Calculated properties

Compound & Case & Theory & Remark & Result \\
\hline
reaction of aqueous Cu(C$_{2}$H$_{4}$NO$_{2}$)$_{2}$(H$_{2}$O) with C$_{2}$H$_{4}$NO$_{2}$⁻ to form Cu(C$_{2}$H$_{4}$NO$_{2}$)$_{3}$⁻ and H$_{2}$O & ligand, in any protonation state: glycinate & ωB97M-V/C-PCM//B3LYP-D4 with no outer waters & the same calculation in ωB97M-V/SMD missed its lab check & decadic logarithm of the complexation constant at 25 °C 2.2 \\
Be/Ge co-substituted wurtzite GaN with cation-site fractions of 25% Be and 25% Ge & stress-free, one quasi-random Ga24Be12Ge12N48 cell & r2SCAN & the same calculation in r2SCAN+rVV10 missed its lab check & ε$_{∞}$ perpendicular to c 5.26; high-frequency relative permittivity ε$_{∞}$ along c 5.42 \\
decomposition of SiH$_{2}$Cl$_{2}$* to SiHCl$_{2}$* + H* over silicon-terminated Mo$_{3}$Si(110) with preadsorbed bromine (7.4 atoms/nm²) & 1.35 nm² cell & RPBE//rev-vdW-DF2 & the saddle has no imaginary mode on a rigid slab; the layer rearranges into a higher form than its reference, and a lower one may exist; the reactant is unbound in this method, so this means little & activation energy from the adsorbed reactant 2.10 eV \\
Cu(hfac)(cod) adsorbed on Al-terminated θ-CuAl2(001) precovered with 3.8 CH3 per nm² & 1.83 nm² cell, cod: 1,5-cyclooctadiene, hfac: hexafluoroacetylacetonate & RPBE//rev-vdW-DF2 & the same calculation in rev-vdW-DF2 missed its lab check on clean surfaces; the surface itself rearranges; a bond is so stretched that an adsorbate may be little more than its pieces; an adsorbed state may be short-lived; it may split as it lands; the search may have missed a lower arrangement of the layer & surface binding energy of the adsorbate, E$_{b}$ (negative if bound) -0.28 eV \\